We ran r2SCAN on GaAlAsSb [Pmm2] (-2.4% biaxial strain in the (001) plane, other dimensions held) and found that its theoretical band-gap energy is 0.5 eV.
When Ga3AlP2As2 [R3m] (+1% biaxial strain in the (11-20) plane) is calculated with DD-r²SCANH, the theoretical band-gap energy is 2.0 eV.
We ran HSE06 on Mg6IrRh2Cu3 [C2/m] (at 3 GPa) and found that its theoretical band-gap energy is 0.0 eV.
When LaRu2SiP [I4mm] is calculated with HISS+SOC, the theoretical band-gap energy is 0.0 eV.
We ran HSE06 on LiIn3 [I4/mmm] and found that its theoretical band-gap energy is 0.0 eV.
We ran B3PW91 on SrPb2Te3 [P-3m1] and found that its theoretical band-gap energy is 2.1 eV.
When NiAgIn4 [P4/mmm] is calculated with HSE06, the theoretical band-gap energy is 0.0 eV.
We ran HSE06 on ordered Ir2Ge0.5Si0.5 [P4/mmm] (constrained to the Ni4GeSi lattice) and found that its theoretical band-gap energy is 0.0 eV.
When As2OSe2 [P21] is calculated with HSE06+D3(BJ), the theoretical band-gap energy is 0.9 eV.
We ran HSE06+D3 on CaClI [C2/m] (uniaxial ε_[001] = +3%, ε⊥ = 0) and found that its theoretical band-gap energy is 5.4 eV.
We ran M05 on CaBi2S4 [R-3m] and found that its theoretical band-gap energy is 2.9 eV.
We ran evGW0@PBEsol on CdGaAsS [R3m] and found that its theoretical band-gap energy is 1.4 eV.